Calculated properties

Compound & Space group & System & Method & Valence band maximum below the vacuum level [eV] \\
\hline
hexagonal yttrium hydroxide (101̄0) surface & - & - & r2SCAN+rVV10 & 6.05 \\
Al2 Mg3 Se6 (0001) surface & R3̄m & - & r²SCAN & 5.17 \\
silicon nitride imide (110) surface & Cmc2₁ & - & r2SCAN+rVV10 & 6.70 \\
Ca3GeN3 & R-3 & (3-2-12) surface & r²SCAN & 2.93 \\
CON6 & Pnma & (001) surface & r2SCAN+rVV10 & 7.46 \\
orthorhombic dicalcium germanide (001) surface & - & - & r²SCAN & 2.68 \\
Br2 In1 Rb1 (101̄4) surface & R3̄m & - & r2SCAN+rVV10 & 5.00 \\
KSrCl3 & R-3 & (0001) surface & r2SCAN+rVV10 & 7.00 \\
Cl2 Se1 Sr2 (0001) surface & P3̄m1 & - & r²SCAN & 6.46 \\
silicon monoselenide (010) surface & Cmc2₁ & - & r²SCAN & 4.92 \\
Cu6CrO8 & Fm-3m & (110) surface & r²SCAN & 5.21 \\
Ca1 Pb1 Te2 (101̄4) surface & R3̄m & - & r2SCAN+rVV10 & 4.65 \\
Mg2 S2 Se1 Zn1 (110) surface & Cmc2₁ & - & r²SCAN & 6.65 \\
CuAu-ordered Ga2SbAs & P-4m2 & (112) surface & r²SCAN & 4.85 \\
aluminum selenide (010) surface & Cc & - & r²SCAN & 5.96 \\
Ba2 Ge1 S4 (001) surface & Pnma & - & r2SCAN+rVV10 & 4.74 \\
Sb2 Sn1 Te4 (0001) surface & R3̄m & - & r2SCAN+rVV10 & 5.07 \\
1212-type TlSr₂YCu₂O₇ (103) surface & - & - & r²SCAN & 5.18 \\
LiBi2Cl7 & P-1 & (100) surface & r2SCAN+rVV10 & 7.97 \\
Ba1 F6 Mn2 (101̄1) surface & P3̄1m & - & r2SCAN+U & 5.48 \\
I2 Pd1 Se1 (001) surface & P1̄ & - & r2SCAN+rVV10 & 5.68 \\
Ca2NiWO6 & P21/c & (010) surface & r2SCAN+U & 6.49 \\
F6 Mn2 Sr1 (101̄1) surface & P3̄1m & - & r2SCAN+U & 5.71 \\
F6 Na1 Sc1 Tl2 (100) surface & Fm3̄m & - & r²SCAN & 7.08 \\